Simulation summary

According to HSEsol, Mg3CdS4 (Cmmm) has a calculated energy band gap of 2.53 eV.
According to PET-OMAD-S (machine-learned potential), AlGaB2N4 (Amm2, no. 38) (under biaxial strain of -0.8% in the (001) plane) has a κ_l,avg (300 K) of 80.10 W/m·K and an isotropic average of the lattice thermal conductivity tensor at room temperature in the absence of isotopic disorder of 85.74 W/m·K.
According to PBEsol, RbCs3N6I2 (P4, no. 75) (remark: doubtful) has a hole conductivity effective mass (directional harmonic mean) of 1.414 m_0.
At the SevenNet-0 (machine-learned potential) level, Sn3NO4F3 (R3, no. 146) (remark: without LO-TO splitting) shows an ω_max(Γ) of 1276 1/cm.
According to r2SCAN, silver cyanide (P6mm, no. 183) has a hole conductivity effective mass (directional harmonic mean) of 1.264 m_0.
At the r2SCAN level, CuAuYMg (F-43m, no. 216) shows a V/N of 19.4 Å³ per atom.
According to HISS, RhLi (P-6m2, no. 187) has a V/N of 12.8 Å³ per atom.
According to r2SCAN, CuHfGe (P4/nmm, no. 129) has an electrical resistivity at 300 K of 12.0 micro-ohm cm.